DFT results

With transition-state theory on r2SCAN+rVV10 (no better than guessing on published processes), we obtain for the initial uptake of MoCl5 after the inhibitor pyridine (100 Pa; a layer with a one-molecule gap in each cell wherever it stays) on bare Mo(110) versus methylated amorphous SiO2 (a model of SiOCH), with 2.8 Si-CH3 and 1.4 OH per nm² (precursor at 10 Pa) (remark: this method missed its lab check on sticking probabilities; first steps on ideal surfaces, not a film's selectivity; one patch of a glass that a learned potential made; the slab may have a lower form; this approach missed its lab check on selectivity; uptake on Mo(110) may be too high) a log10 of the uptake selectivity for Mo(110) over SiOCH (ratio of rates) at 250 °C of 3.3, a log10 of the uptake selectivity for Mo(110) over SiOCH (ratio of rates) at 400 °C of 3.7 and a log10 of the uptake selectivity for Mo(110) over SiOCH (ratio of rates) at 550 °C of 3.8.